Simulation summary

We ran r2SCAN on neutral Se_i in YTlSeTe (R3m) (28-site supercell, all Δμ = 0 relative to the elemental phases) and found that its ΔEf is 0.69 eV. We ran r2SCAN on neutral v_Y (site 1 of 2) in ordered YHf0.5Zr0.5N2 (P2/m) (64-site supercell, all Δμ = 0 relative to the elemental phases) (remark: doubtful) and found that its ΔEf is 2.71 eV. When neutral v_O (site 1 of 2) in Cs3NbO8 (I-42m) (24-site supercell, all Δμ = 0 relative to the elemental phases) is calculated with SevenNet-l3i5 (machine-learned potential), the ΔEf is -0.23 eV. When a neutral S vacancy in Se2S (P21) (48-atom cell, S-rich) is calculated with rVV10, the ΔEf is 1.18 eV. We ran r²SCAN+SOC on neutral v_Hf in Hf6N2O (P-31m) (27-site supercell, all Δμ = 0 relative to the elemental phases) (remark: doubtful: it includes the strain energy of another functional's geometry) and found that its ΔEf is 3.55 eV. When a neutral Fe vacancy (site 1 of 2) in FeNi2 (P-62m) (27-atom cell, Fe-rich) is calculated with BEEF-vdW (remark: doubtful: it includes the strain energy of another functional's geometry), the ΔEf is 1.16 eV. We ran PBEsol on neutral v_Ba in BaCrNiAs2 (I-4m2) (25-site supercell, all Δμ = 0 relative to the elemental phases) and found that its ΔEf is 2.50 eV. When neutral v_S (site 6 of 7) in MgCd2Zn4S7 (Cm) (28-site supercell, all Δμ = 0 relative to the elemental phases) is calculated with r²SCAN+D3(BJ), the ΔEf is 3.34 eV. We ran PBEsol on neutral H_i in Sc4In3N7 (Imm2) (28-site supercell, all Δμ = 0 relative to the elemental phases) and found that its ΔEf is 1.25 eV. We ran r2SCAN on neutral Ga_Ir (site 3 of 3) in Ca2Ir4ZnGa3 (P-4m2) (30-site supercell, all Δμ = 0 relative to the elemental phases) (remark: doubtful: it includes the strain energy of another functional's geometry) and found that its ΔEf is 0.68 eV. We ran PBEsol on neutral Ag_In in Ag6InSb (Pmm2) (32-site supercell, all Δμ = 0 relative to the elemental phases) and found that its ΔEf is 0.32 eV. When neutral O_i in Au2Ag (I4/mmm) (supercell size: 27 atoms, chemical potential limit: Ag-rich) is calculated with HSE06 (remark: doubtful: it includes the strain energy of another functional's geometry), the ΔEf is 1.40 eV.